Computed values

Sr2Mg4InGe3 (space group P-4m2), neutral Mg-on-Ge antisite (4-fold site), 30-atom cell; DFT-PBEsol; near-Fermi-level density of states (DOS, window half-width ≈ 0.4 eV): 0.265 states/eV per atom
D019 Fe3Ga (space group P63/mmc), Au substituting for Ga, 1 in 6; DFT-HSE06; near-Fermi-level density of states (DOS, window half-width ≈ 0.4 eV): 0.377 states/eV per atom; DOS spin polarization near EF: -38.18 %; net spin magnetisation per cell: 52.58 μ_B; maximum atom-resolved spin moment: 3.135 μ_B